interstitial C solute at the asymmetric 53° boundary with planes (12 -10 -2 3) and (-4 -6 10 13) in hcp Ru, site 104 of 123, sorted from most to least stable with an ML potential, 0.77 solute atoms nm⁻²; r²SCAN; minimum C-Ru distance 1.93 angstrom; net Bader charge of the C solute atom -0.88 e; Voronoi polyhedron volume of the C impurity 7.9 Å^3
interstitial C at the Σ3 (111)[1-10] STGB in CsCl-structured RuAl, solute concentration per unit boundary area: 1.62 nm⁻²; r²SCAN (remark: the solute's site lies off the boundary plane); minimum C-Ru distance 1.95 angstrom; minimum C-Al distance 2.00 angstrom; net Bader charge of the C solute atom -1.48 e; extra boundary-normal displacement of the grains compared with the clean boundary (positive = expansion) 0.08 angstrom